formula, symmetry, method, result
monoclinic Cr5 Se8 Sn1, Cm, r²SCAN, Cr 3d partial density of states at the Fermi level per eV per Cr atom 0.32; Sn 5s partial density of states at the Fermi level per eV per Sn atom 0.010; Sn 5p partial density of states at the Fermi level per eV per Sn atom 0.40; Se 4p partial density of states at the Fermi level per eV per Se atom 0.11
rhombohedral Cu2 Pd1 Ti2 Zn2, R-3m, r²SCAN, Ti 3d partial density of states at the Fermi level per eV per Ti atom 0.66; Pd 4d partial density of states at the Fermi level per eV per Pd atom 0.17; Cu 3d partial density of states at the Fermi level per eV per Cu atom 0.074; Zn 3d partial density of states at the Fermi level per eV per Zn atom 0.007
Y2RuGa2, C2/m, r²SCAN, Y 4d partial density of states at the Fermi level per eV per Y atom 0.69; Ru 4d partial density of states at the Fermi level per eV per Ru atom 0.66; Ga 4s partial density of states at the Fermi level per eV per Ga atom 0.028; Ga 4p partial density of states at the Fermi level per eV per Ga atom 0.48
orthorhombic Cu2 Rh1 Sr1, Pmmn, r²SCAN, Sr 4d partial density of states at the Fermi level per eV per Sr atom 0.23; Rh 4d partial density of states at the Fermi level per eV per Rh atom 0.68; Cu 3d partial density of states at the Fermi level per eV per Cu atom 0.16
hexagonal Ga3 Ge2 La3 Rh1, P-62m, r²SCAN, Ge 4p partial density of states at the Fermi level per eV per Ge atom 0.12
orthorhombic Sb1 Ta1 Ti2, Ama2, r²SCAN, Ti 3d partial density of states at the Fermi level per eV per Ti atom 1.08; Ta 5d partial density of states at the Fermi level per eV per Ta atom 0.80; Sb 5s partial density of states at the Fermi level per eV per Sb atom 0.010; Sb 5p partial density of states at the Fermi level per eV per Sb atom 0.096
hexagonal Ni2 Pt3 Sr1, P6/mmm, r²SCAN, Sr 4d partial density of states at the Fermi level per eV per Sr atom 0.10; Ni 3d partial density of states at the Fermi level per eV per Ni atom 0.79; Pt 5d partial density of states at the Fermi level per eV per Pt atom 0.46
tetragonal Mg3 Rh1 Y4, P4/mmm, r²SCAN, Y 4d partial density of states at the Fermi level per eV per Y atom 1.06; Rh 4d partial density of states at the Fermi level per eV per Rh atom 0.40